transition-state theory on optB88-vdW//r2SCAN+rVV10 run on a-SiO2 with a surface OH coverage of 4.1 per nm², (2,4-dimethylpentadienyl)(ethylcyclopentadienyl)ruthenium adsorbed on a full inhibitor layer of butylphosphonic acid (bound by BuPO3H2 + OH* → PC4H10O3* + H2O; 3.4 per nm²), less one molecule per cell,, supercell area of 1.45 nm² (remark: not checked against measurements; one patch of a glass that a learned potential made; the slab has a lower form; with estimated vibrations) finished: Arrhenius activation energy of molecular desorption (250 °C) = 1.20 eV, log10 of the rate constant of molecular desorption in s⁻¹ (150 °C) = 4.6, log10 of the rate constant of molecular desorption in s⁻¹ (250 °C) = 7.3, log10 of the rate constant of molecular desorption in s⁻¹ (350 °C) = 9.2
transition-state theory on HSE06-D3(BJ)//r2SCAN+rVV10 run on amorphous Si3N4 with 4.3 NH2 and 4.3 NH per nm², dicarbonyl(methylcyclopentadienyl)(nitrosyl)molybdenum adsorbed, 1.16 nm² cell (remark: not checked against measurements; one patch of a glass that a learned potential made; the slab has a lower form) finished: Arrhenius activation energy of molecular desorption (250 °C) = 0.90 eV, log10 of the rate constant of molecular desorption in s⁻¹ (150 °C) = 7.4, log10 of the rate constant of molecular desorption in s⁻¹ (250 °C) = 9.4, log10 of the rate constant of molecular desorption in s⁻¹ (350 °C) = 10.8, log10 of the rate constant of molecular desorption in s⁻¹ (450 °C) = 11.8